1. otherwise clean Si(001)-2×1, with its top two layers of Ge, reaction Cl* + H* → HCl(g) (recombinative desorption) at the two atoms of one dimer (Ge-Cl and Ge-H), 2.36 nm² cell: transition-state theory on RPBE//r2SCAN+rVV10 (remark: r2SCAN+rVV10 missed its lab check on barriers; the products lie above the transition state) log10 of the rate constant of crossing the barrier in s⁻¹ (400 °C) 2.8, log10 of the rate constant of crossing the barrier in s⁻¹ (600 °C) 5.2, log10 of the rate constant of crossing the barrier in s⁻¹ (800 °C) 6.7, log10 of the rate constant of crossing the barrier in s⁻¹ (1000 °C) 7.8
2. otherwise chlorine-terminated Si(001) 2x1 surface, reaction SiHCl3(g) → SiHCl2* + Cl* (dissociative adsorption) at the two atoms of one dimer (bare Si and bare Si), 2.36 nm² cell: transition-state theory on HSE06-D3(BJ)//r2SCAN+rVV10 with a ωB97M-V cluster correction (remark: r2SCAN+rVV10 missed its lab check on barriers) log10 of the rate constant of crossing the barrier in s⁻¹ (from the adsorbed state, 800 °C) 10.2, log10 of the rate constant of crossing the barrier in s⁻¹ (from the adsorbed state, 1000 °C) 10.5
3. hydroxylated α-Al2O3(0001) with 15.3 bridging OH/nm², reaction O-H* + GaEt3 → O-GaEt2* + C2H6 (first ligand exchange), 1.37 nm² cell: transition-state theory on HSE06-D3(BJ)//r2SCAN+rVV10 (remark: r2SCAN+rVV10 missed its lab check on barriers; a higher saddle may lie on the way; a lower path may exist) log10 of the rate constant of crossing the barrier in s⁻¹ (from the adsorbed state, 100 °C) -3.9, log10 of the rate constant of crossing the barrier in s⁻¹ (from the adsorbed state, 200 °C) -0.2, log10 of the rate constant of crossing the barrier in s⁻¹ (from the adsorbed state, 300 °C) 2.2, log10 of the rate constant of crossing the barrier in s⁻¹ (from the adsorbed state, 400 °C) 3.8
4. otherwise Cl-covered Ge(001)-2×1, reaction Si2H6(g) → SiH3* + SiH3* (dissociative adsorption) at the two atoms of one dimer (bare Ge and bare Ge), 2.56 nm² cell: transition-state theory on HSE06-D3(BJ)//r2SCAN+rVV10 (remark: r2SCAN+rVV10 missed its lab check on barriers; the saddle may be that of another motion) log10 of the rate constant of crossing the barrier in s⁻¹ (from the adsorbed state, 300 °C) 8.4, log10 of the rate constant of crossing the barrier in s⁻¹ (from the adsorbed state, 400 °C) 9.1, log10 of the rate constant of crossing the barrier in s⁻¹ (from the adsorbed state, 500 °C) 9.6
5. α-cristobalite SiO2(101) with 2.4 OSiMe3 and 2.4 OH per nm², reaction O-H* + HfCl4 → O-HfCl3* + HCl (first ligand exchange), 1.63 nm² cell: transition-state theory on ωB97M-V//r2SCAN+rVV10 (remark: r2SCAN+rVV10 missed its lab check on barriers; the products lie above the transition state) log10 of the rate constant of crossing the barrier in s⁻¹ (from the adsorbed state, 400 °C) 7.8
6. β-Si3N4(0001) with NH2 and NH coverages of 6.0 and 6.0 nm⁻², etch step (*N)2(*NH)GeF + HCl(g) → (*N)2GeClF···*NH2 (HCl adding across the Ge-N back bond (to *NH); Ge in place of the reacting Si atom), 1.50 nm² cell: transition-state theory on HSE06-D3(BJ)//r2SCAN+rVV10 with a ωB97M-V cluster correction (remark: r2SCAN+rVV10 missed its lab check on barriers; a higher saddle may lie on the way; a proton is already shared or passed in the adsorbed state) log10 of the rate constant of crossing the barrier in s⁻¹ (from the adsorbed state, 25 °C) -6.9, log10 of the rate constant of crossing the barrier in s⁻¹ (from the adsorbed state, 250 °C) 1.7, log10 of the rate constant of crossing the barrier in s⁻¹ (from the adsorbed state, 600 °C) 6.3